Computed values

We ran BLYP+SOC on Ru₂FeNiAl₄ in P4mm and found that its net moment is 0.11 μB per atom.
We ran DFT (PBEsol) on VCu8 in I4/mmm (remark: not the ground state) and found that its net moment is 0.25 μB per atom.
When MgMnRu4Ga2 in P4/mmm (at 7.5 GPa) is calculated with DFT (LDA), the net moment is 0.26 μB per atom.
When HfZrIr₂Co₂In₂ in P-4m2 (-2.4% biaxial strain in the (001) plane) is calculated with v2-sregTM, the net moment is 0.25 μB per atom.